First-principles data

Formula & Space group & Method & Highest long-lived on-site d-electron moment in the paramagnetic (PM) phase [μ_B] & Largest instantaneous d-shell magnetic moment [μ_B] & Quasiparticle mass enhancement factor m*/m_b \\
\hline
TiW3Co8 & P-4m2 & PBEsol+DMFT & 0.354 & 1.607 & 1.441 \\
Cu3Sr2O5 & Cmmm & PBEsol+DMFT & 0.342 & 0.906 & 3.100 \\